- amorphous Ni61Al25Nb9Ta5: r2SCAN meta-GGA (remark: a learned potential made the glass; some cells are partly ordered; this method failed its lab check) total thermal conductivity k (100 K) 2.01 W m-1 K-1, total thermal conductivity k (150 K) 2.88 W m-1 K-1, total thermal conductivity k (200 K) 3.71 W m-1 K-1, total thermal conductivity k (250 K) 4.52 W m-1 K-1, total thermal conductivity k (400 K) 6.91 W m-1 K-1, total thermal conductivity k (500 K) 8.48 W m-1 K-1